Computed values

thiospinel CuTi2S4 (Fd-3m), (111) surface, ending in half a plane of Ti over Cu by r2SCAN meta-GGA => workfunction 4.21 eV